First-principles data

Calculations on MgTa2C (R3m, No. 160) with PBEsol yield a direction-averaged ρλ of 38.87 10⁻¹⁶ Ω m², an ab-plane ρ × λ of 44.76 10⁻¹⁶ Ω m², a ρ × λ parallel to the c axis of 30.78 10⁻¹⁶ Ω m², a ν_VRH of 0.260, a polycrystalline longitudinal sound velocity of 4.965 km s⁻¹ and a shear sound speed (polycrystalline) of 2.828 km s⁻¹.
With PET-OMat-S (machine-learned potential), we obtain for In2Al2P3Bi (Amm2, No. 38) a frequency of the lowest Γ-point optical mode (negative values denote imaginary frequencies) of 37.11 1/cm, a κl,avg (300 K) of 8.112 W/mK and a mean phonon thermal conductivity κph at 300 K, excluding phonon-isotope scattering of 8.118 W/mK.
Calculations on Ga7AlAs7Bi (R3m, No. 160) with PBEsol (remark: without LO-TO splitting) yield an ω_max(Γ) of 364 1/cm.
Calculations on PtIr (Pmmn) with PBEsol yield a room-temperature resistivity of 9 uOhm cm.
Calculations on NbRhCu4 (F-43m, No. 216) with HSE06 (remark: doubtful: it includes the strain energy of another functional's geometry) yield a ΔHf of -0.1 eV/atom.
Calculations on LaPt4Al3 (R-3m, No. 166) with HSE06 yield a cell volume per atom of 18 Å³ per atom.
Calculations on FrMnBr3 (P63/mmc) with PBEsol (remark: not the ground state) yield a ΔHf of -1.3 eV/atom.
With HSE06, we obtain for ScIrCu (Cmcm, No. 63) a ΔHf of -0.6 eV/atom.
Calculations on Ca2HfZrP4 (P2/m, No. 10) with HSE06 yield a frequency of the lowest Γ-point optical mode (negative values denote imaginary frequencies) of 82.70 1/cm.
Calculations on PtIn (R-3m, No. 166) with LAK yield a cell volume per atom of 19 Å³ per atom.
Calculations on TeSbI (P3m1, No. 156) with r2SCAN+D3(BJ) (remark: doubtful) yield a κl,avg (300 K) of 2.102 W/mK, a basal-plane (⊥ c) lattice thermal conductivity at T = 300 K of 2.827 W/mK, a lattice thermal conductivity κL along c at 300 K of 0.654 W/mK and a mean phonon thermal conductivity κph at 300 K, excluding phonon-isotope scattering of 2.111 W/mK.
With r2SCAN, we obtain for BeGaB (F-43m, No. 216) a ΔHf of 0.1 eV/atom.
Calculations on LiBO2 (I-42d) with LDA yield a mean clamped-ion dielectric constant of 2.959, a mean long-wavelength refractive index of 1.720 and a Δn (ne − no) of 0.021.
Calculations on BeZnSeTe (Pmm2, No. 25) (+1.2% uniaxial strain along [001]) with r2SCAN yield a κl,avg (300 K) of 18.12 W/mK and a mean phonon thermal conductivity κph at 300 K, excluding phonon-isotope scattering of 19.58 W/mK.
With r2SCAN+rVV10, we obtain for MgZn3Sn4As8 (P1, No. 1) a directionally averaged hole effective mass (harmonic mean) of 0.115 m_e.
With HISS, we obtain for LuAlWO6 (P312) (on the lattice of LaAlWO6) a calculated band gap Eg of 5.2 eV.
With r2SCAN, we obtain for Ca4Sn2Te3Se3 (C2/m, No. 12) a directionally averaged hole effective mass (harmonic mean) of 0.392 m_e and a mixing energy relative to Ca2SnTe3 and Ca2SnSe3 in the P-3m1 structure of 26.30 meV/atom.
Calculations on Bi2S2Te (C2/m, No. 12) (-1.5% uniaxial strain along [100]) with PBE0 yield a calculated minimum direct band gap of 2.334 eV.
With r2SCAN+SOC, we obtain for Ta2Nb2Pt (Cm, No. 8) (+1.2% uniaxial strain along [010]) a density of states N(E) averaged over approximately EF ± 0.2 eV of 0.752 states/eV per atom.
Calculations on WPt4 (I4/m, No. 87) with SCAN yield a density of states N(E) averaged over approximately EF ± 0.4 eV of 0.812 states/eV per atom.
Calculations on B7NP6 (I-4m2, No. 119) with PBEsol yield a cell volume per atom of 11 Å³ per atom.
Calculations on TiMoCo6 (P4/mmm, No. 123) (on the lattice of TiMoRu6) with BLYP (remark: doubtful) yield a magnetic moment of 0.5 μB per atom.
With PET-OMat-S (machine-learned potential), we obtain for Al6PAs2Sb3 (P3m1) (-0.75% biaxial strain in the (0001) plane) a κl,avg (300 K) of 17.60 W/mK, a basal-plane (⊥ c) lattice thermal conductivity at T = 300 K of 20.73 W/mK, a lattice thermal conductivity κL along c at 300 K of 11.34 W/mK and a mean phonon thermal conductivity κph at 300 K, excluding phonon-isotope scattering of 17.78 W/mK.
Calculations on SbNTe (P21/c, No. 14) (+3% biaxial strain in the (001) plane) with rVV10 (remark: without LO-TO splitting) yield an ω_max(Γ) of 2291 1/cm.
With HSE06, we obtain for InAl3N3As (R3m, No. 160) (+1.5% biaxial strain in the (0001) plane) a density of states N(E) averaged over approximately EF ± 0.2 eV of 0.073 states/eV per atom and an average in-plane stress (tensile positive) of 3.759 GPa.
With LDA, we obtain for Cd2Be4S3Se3 (P3m1, No. 156) a calculated minimum direct band gap of 1.839 eV.
Calculations on ZrNi2Si2 (I4/mmm) (+1.2% biaxial strain in the (001) plane) with LDA yield a density of states N(E) averaged over approximately EF ± 0.2 eV of 0.530 states/eV per atom, a strain energy per atom of 2.925 meV/atom and an average in-plane stress (tensile positive) of 2.846 GPa.
Calculations on YRhTe (F-43m, No. 216) (-0.8% biaxial strain in the (111) plane) with PBEsol yield a strain energy per atom of 1.715 meV/atom and an average in-plane stress (tensile positive) of -1.508 GPa.
Calculations on ZnH4O2BrCl (Cm, No. 8) with PBEsol yield a cell volume per atom of 13 Å³ per atom.
With WC, we obtain for Ruddlesden-Popper Ba2ZrO4 (+2.25% shear strain between [110] and [001]) a strain energy per atom of 1.262 meV/atom and a shearing stress of 1.077 GPa.
With PET-OMat-S (machine-learned potential), we obtain for CuHg3Al8 (Pm-3m, No. 221) a bulk modulus K of 70 GPa.
With HSE06+D3, we obtain for orthorhombic antimony(III) sulfide (-1% uniaxial strain along [001]) a frequency of the lowest Γ-point optical mode (negative values denote imaginary frequencies) of 18.73 1/cm.